formula  system  functional  remark  result
the second transition state in the aqueous oxidation of the Si-Si bond of Si(OH)3-SiH(SiH3)2 (a cluster model of silicon) by peracetic acid  3 further explicit waters, etchant at 1 mol/L, multistep oxidation; at this point: H transfer  B3LYP-D4/C-PCM  -  Si-Si distance (bond to the leaving group) 2.365 Å; magnitude of the imaginary frequency 583 cm-1
freestanding Hf₀.₅Zr₀.₅O₂ membrane with (110) faces and 7 cation layers, derived from the tetragonal P42/nmc polymorph  indexed on a 3.6 × 3.6 × 5.2 Å cell, Hf and Zr in alternate planes, bare  r2SCAN+rVV10  not checked against measurements; the film left that phase as it relaxed, and what it became depends on the search  mean bond length of O bound to 4 cations (at the face with the higher vacuum level) 2.24 Å; mean Bader charge of O bound to 4 cations (at the face with the higher vacuum level) -1.37 e
the gas-phase dissociative ionization e⁻ + LaH(NMe2)2 → La(NMe2)2 + H⁺ + 2 e⁻  -  CCSD(T)//ωB97X-D3(BJ)  not checked against measurements  thermochemical threshold energy at 0 K 16.45 eV
InGaZnO4 (R3m) with Sb on 25% of the Zn sites (3.1×10²¹ cm⁻³)  crystal with Ga and Zn in separate layers, periodic array of neutral dopants, at the undoped r2SCAN lattice, site symmetry 1, no spin-orbit coupling  r2SCAN  not checked against measurements; the host is distorted throughout the cell; another form is close in energy, and other methods may prefer it; the valence band edge is ill-defined  shift on doping of the lowest level into which the valence band edge splits -0.875 eV; spectral weight of the lowest level into which the valence band edge splits 9 %; shift on doping of the second-lowest level into which the valence band edge splits -0.483 eV; spectral weight of the second-lowest level into which the valence band edge splits 13 %; shift on doping of the third-lowest level into which the valence band edge splits -0.133 eV; spectral weight of the third-lowest level into which the valence band edge splits 12 %
In₂O₃ (amorphous)  108 O atoms, defect-free, quenched sample 6  HSE06 on r2SCAN geometries  such values missed their lab check; a learned potential made the glass  mean size of the quadrupole coupling C_Q of ¹⁷O (over all) 3.22 MHz; mean size of the quadrupole coupling C_Q of ¹⁷O (over the 31 bonded to 3 metals) 5.07 MHz; mean size of the quadrupole coupling C_Q of ¹⁷O (over the 76 bonded to 4 metals) 2.47 MHz
amorphous InGaO_x (In/Ga = 1/1)  O atom (neighbours Ga at 1.86 Å (which has 3 O), In at 2.13 Å (6 O), In at 2.17 Å (6 O); 2.97 Å from the defect) at an O vacancy holding one H (charge 0; as H on metal; the missing O was bonded to 2 In and 1 Ga; nearest metals Ga at 2.0 Å, In at 2.0 Å, In at 2.1 Å, In at 3.7 Å and Ga at 3.7 Å)  HSE06 on r2SCAN geometries  a learned potential made the glass; it may ionize in a larger cell; this form is never the stable one in HSE06  net s spin on the atom (in its PAW sphere) 0.008 electrons; net p spin on the atom (in its PAW sphere) 0.036 electrons
cubic (B1) ZnO with 8.33% Na on the cation sublattice and 4.17% compensating vacancies on the O sublattice  stress-free, one quasi-random Zn44Na4O46 cell  LDA  the same calculation in r2SCAN+rVV10 missed its lab check  energy relative to the wurtzite phase 117.6 meV per formula unit
gaseous CCl4  name: carbon tetrachloride  G0W0@ωB97X-D3(BJ)//ωB97X-D3(BJ)  -  binding energy of occupied level 1 (counted from the highest, with levels of like energy grouped) 11.7 eV; binding energy of occupied level 2 (counted from the highest, with levels of like energy grouped) 12.6 eV; binding energy of occupied level 3 (counted from the highest, with levels of like energy grouped) 13.5 eV; binding energy of occupied level 4 (counted from the highest, with levels of like energy grouped) 16.8 eV
single Ag atom inserted into an amorphous SiCN:H network with 21 at.% H  charge 0, mean over cells' lowest sites  r2SCAN  not checked against measurements; the glass is a bond-switching model; charge or spin leaves the guest in some cells; the guest binds to a flaw of the glass in some cells; the glass settled further in some cells  solution energy (against bulk Ag) 1.41 eV; solution energy (against a free Ag atom) -1.46 eV
Ta on Hf's site near the interface of amorphous HfO2 on amorphous SiO2  0.1 Å into the amorphous HfO2 from interface 2, at a site bonded to 7 O  TASK  one site in one model; includes a wider rearrangement of the stack; not converged with the cell's size; the same calculation in HSE06 missed its lab check  effective correlation energy U (charge -1) 0.29 eV; effective correlation energy U (charge -2) -0.13 eV; effective correlation energy U (charge -3) 1.10 eV
reaction Ru(Me-amd)2(CO)2* → Ru(Me-amd)(CO)2* + Me-amd* on Ru(0001) precovered with 7.5 O per nm²  1.59 nm² cell, Me-amd: N,N'-dimethylacetamidinate  optB88-vdW//rev-vdW-DF2  the same calculation in rev-vdW-DF2 missed its lab check on clean surfaces' barriers; the barrier may be far too high, as the path may not begin at the reactant's lowest pose; the clean surface was searched harder than the layer; it binds differently on the clean surface  energy of the transition state less that on the clean surface, both relative to the gas 2.67 eV
gaseous CrMe2  name: dimethylchromium  binary-encounter-Bethe (BEB) theory on G0W0 levels//ωB97X-D3(BJ)  not checked against measurements  total electron-impact ionization cross section at 70 eV 11.8 Å²; total electron-impact ionization cross section at 100 eV 11.5 Å²; total electron-impact ionization cross section at 200 eV 9.24 Å²; total electron-impact ionization cross section at 500 eV 5.55 Å²; total electron-impact ionization cross section at 1000 eV 3.41 Å²